Simulation summary

tetragonal Ni2Si2Zr in I4/mmm, point defect Sn_Ni, 1/10 substitution; MS1; density of states within about 0.4 eV of the Fermi level: 0.425 states/eV per atom
monoclinic Ge4Sn in Cm, point defect Bi_Sn (site 1 of 2), 1/6 substitution; WC; density of states within about 0.4 eV of the Fermi level: 0.151 states/eV per atom
monoclinic S2Se6TaW3 in Pm, point defect W_Se× (site 5 of 6), 24-atom supercell; r²SCAN; density of states within about 0.4 eV of the Fermi level: 0.400 states/eV per atom
orthorhombic Ag2AuPt in Pmm2, point defect Zn_Ag (next to 6 Ag, 4 Au and 2 Pt), 1/16 substitution; r²SCAN; density of states within about 0.4 eV of the Fermi level: 0.340 states/eV per atom
Pt2Cu3Al4 in P2/m, neutral Pt vacancy (site 2 of 2), 36-atom cell; HISS; density of states within about 0.4 eV of the Fermi level: 0.275 states/eV per atom
trigonal SSe4TeZr3 in P3m1, point defect V_Te×, 36-atom supercell; HSE06+D3(BJ); density of states within about 0.4 eV of the Fermi level: 0.227 states/eV per atom
orthorhombic CuRhZn6 in Pmm2; r²SCAN; density of states within about 0.4 eV of the Fermi level: 0.282 states/eV per atom
triclinic CIn6N2 in P-1; HSE06; density of states within about 0.4 eV of the Fermi level: 0.195 states/eV per atom